Computed values

crystal	symmetry	theory	elastic constant C44 [GPa]	Poisson's ratio (Hill average)	longitudinal speed of sound in a polycrystal [km/s]	transverse speed of sound in a polycrystal [km/s]	elastic Debye temperature [K]
Ca-Ag compound Ca2Ag	I4/mmm	MACE-MPA-0 (machine-learned potential)	16.02	0.249	3.616	2.091	219.1